Formula	Symmetry	Case	Method	Principal ¹³C hyperfine coupling constant of smallest magnitude [MHz]	Middle principal component of the carbon-13 HFC tensor (ordered by magnitude) [MHz]	Largest-magnitude principal value of the ¹³C hyperfine tensor [MHz]	Core-polarization contribution to the ¹³C isotropic hyperfine coupling constant [MHz]
4H-silicon carbide	P63mc	Mg–Mg complex (Mg_Si–Mg_Si), 4H polytype, charge -1, spin 3/2, on the hexagonal site of Si and the quasi-cubic site of Si, about C1 symmetry, nucleus: C with 3 Si at 1.85 to 1.86 Å and 1 Mg at 2.15 Å, 3.49 Å from the atom with the most spin	DFT-HSE06	-1.00	-1.29	46.2	-18.2
diamond (carbon)	-	Hg on a lattice site, charge +1, spin 3/2, about Td symmetry, nucleus: C with 4 C at 1.52 to 1.54 Å, 3.66 Å from the atom with the most spin, mean of 12 alike	DFT-HSE06	1.63	1.74	3.37	-0.44
cubic boron nitride (BN)	F-43m	C–vacancy complex (C_B–V_N), charge +1, spin 1/2, about C3v symmetry, nucleus: C with 3 N at 1.47 Å, part of the defect and with the most spin	DFT-HSE06	336	336	526	-68.6